First-principles data

Within hybrid DFT (HSE06), CaGeTe2 (Pm) is found to have a theoretical bandgap energy of 1.32 eV.
TaNb4W3 (Pmna) was studied in DFT (r2SCAN), where its theoretical bandgap energy equals 0.00 eV.
Rb2LiScBr6 (Fm-3m) was studied in r²SCAN+rVV10, where its theoretical bandgap energy equals 3.38 eV.
Within hybrid DFT (HSE06), NbRuAs (P-62m) is found to have a theoretical bandgap energy of 0.00 eV.
Sr2CaCu4O8 (Cmmm) was studied in DFT (r2SCAN), where its theoretical bandgap energy equals 0.00 eV.
Within hybrid DFT (HSE06), RbRe3Br10 (C2/m) is found to have a theoretical bandgap energy of 1.52 eV.
K4BiPu3O12 (I4/mmm) was studied in hybrid DFT (HSE06), where its theoretical bandgap energy equals 1.80 eV.
ZnVO3 (Pnma) was studied in hybrid DFT (HSE06), where its theoretical bandgap energy equals 2.07 eV.